r²SCAN0 predicts that TaVO$_4$ (P$\bar{4}$m2, tetragonal) (remark: doubtful: the step to a band edge, which was taken from another method's bands, may not hold here) has a calculated band gap of 3.92 eV.